formula	space group	system	method	remark	result
rhombohedral Ti3NiTe6	R-3	-	r2SCAN+rVV10	-	density of states N(E) averaged over approximately EF ± 0.2 eV 0.547 states/eV per atom
InGa3BAs5	R3m	at 2 GPa	SCAN	-	density of states N(E) averaged over approximately EF ± 0.2 eV 0.026 states/eV per atom
cubic AuPF6	Fm-3m	lattice fixed to that of AuAsF6	r2SCAN meta-GGA	-	calculated direct gap Eg,dir 1.857 eV
rhombohedral Pb2CdSn2S5	R3m	-	GW (G₀W₀@HSE06)	-	calculated direct gap Eg,dir 0.610 eV
triclinic Be2GeSiAs4	P1	-	HSE06 hybrid DFT	-	calculated E_gap 0.70 eV
hexagonal BeSe	P6_3/mmc	-	HISS	-	me* 0.36 m0
hexagonal CuCrO2	P6_3/mmc	(0001) biaxial strain, ε = +1.5%	PBEsol+DMFT	-	highest long-lived on-site d-electron moment in the paramagnetic (PM) phase 2.927 Bohr magnetons; largest unscreened (instantaneous) d-shell local moment 3.066 Bohr magnetons
Mn2NbVO8	P2/m	-	MACE-MPA-0 (machine-learned potential)	without LO-TO splitting	top zone-centre optical mode 699 cm⁻¹
Mn4FePtNi4	P4mm	-	DFT (PBEsol)	without LO-TO splitting	top zone-centre optical mode 291 cm⁻¹
trigonal Zr2N2Te	P-3m1	-	HSE06 hybrid DFT	-	calculated E_gap 0.00 eV
rhombohedral Sn3Ge2SiN8	R3m	ε_[1-100] = +0.5%, uniaxial	r2SCAN meta-GGA	-	calculated E_gap 1.07 eV
monoclinic Mg3CdHf4Pd6	Pm	-	r2SCAN meta-GGA	-	cell volume per atom 18.7 Å³/atom
rhombohedral Y8Se3	R-3m	-	rev-vdW-DF2	-	formation enthalpy -0.94 eV/atom
cubic Sr2ZrTaO6	Fm-3m	-	HSE06 hybrid DFT	-	ν (Hill average) 0.301; aggregate compressional wave velocity VP 6.672 km s⁻¹; transverse elastic wave velocity in the polycrystal 3.562 km s⁻¹; Debye temperature ΘD from the average sound velocity 496.4 K
monoclinic CrPtPdNi	P2/m	-	DFT (PBEsol)	-	lattice parameter a 4.521 Å; b 2.690 Å; unit cell dimension c 4.646 Å; crystal density 12.87 g/cc; average nearest-neighbor distance ⟨dNN⟩ 2.630 Å; conventional unit-cell parameter β 109.7 °
trigonal PdNi2	P-3m1	-	MACE-MPA-0 (machine-learned potential)	-	Hill-averaged shear modulus GH 78.94 GPa; E_Hill 207.8 GPa; elastic constant C11 312.3 GPa; elastic constant C12 138.0 GPa; elastic constant C13 116.5 GPa; elastic constant C33 330.2 GPa
tetragonal GaCu2Ag	P4/mmm	-	OFR2	-	cell volume per atom 13.5 Å³/atom
trigonal Sn2Zn2TeSSe2	P3m1	-	rev-vdW-DF2	-	cell volume per atom 28.1 Å³/atom
Ga3N2P	R32	-	HSE06 hybrid DFT	-	calculated direct gap Eg,dir 2.953 eV
orthorhombic Al5As4Sb	Imm2	(001) biaxial strain, ε = +3.6%	r2SCAN meta-GGA	-	elastic strain energy 20.27 meV/atom; average of the two in-plane principal stresses (tension taken as positive) 3.607 GPa
La2AgAuIn4	Amm2	-	DFT-LDA	-	calculated E_gap 0.00 eV
orthorhombic VFeIrNi	Pmmm	(001) biaxial strain, ε = +1%	DFT-LDA	doubtful	density of states N(E) averaged over approximately EF ± 0.2 eV 0.667 states/eV per atom; average vF 3.004 10⁵ m/s; spin polarization near EF -38.69 %; maximum site-projected spin moment 1.904 Bohr magnetons
rhombohedral Hg5SSeTe3	R3m	-	Stillinger-Weber (force field)	-	lowest q = 0 optical phonon frequency ν_opt (minus sign if imaginary) 22.75 cm⁻¹
cubic GeTe	Fm-3m	pressurized to 2 GPa	r2SCAN+SOC	doubtful: the gap is so narrow that the bands may be crossed or inverted	calculated direct gap Eg,dir 0.030 eV
trigonal IrNi3Pt6Al2	P3m1	-	PET-OMat-S (machine-learned potential)	-	cell volume per atom 14.3 Å³/atom
tetragonal U2RhMg8	P4/mmm	-	PET-OMat-S (machine-learned potential)	-	cell volume per atom 23.7 Å³/atom
Cr2WCo5	Cmmm	-	DFT (PBEsol)	-	cell volume per atom 10.9 Å³/atom
triclinic C4Br4S3	P-1	(010) biaxial strain, ε = -0.75%	DFT-LDA	-	calculated direct gap Eg,dir 1.349 eV
tetragonal Ba2In7Sn	P-4m2	ε_[110] = -1.5%, uniaxial	DFT (PBEsol)	doubtful	density of states N(E) averaged over approximately EF ± 0.2 eV 0.284 states/eV per atom
Ta4Ti5	I4/mmm	-	HSE06 hybrid DFT	-	formation enthalpy 0.15 eV/atom
InSbTe2	C2/m	at 1 GPa	HSE06 hybrid DFT	-	calculated E_gap 0.64 eV
BaBi	P63/mmc	-	DFT-LDA	-	calculated E_gap 0.00 eV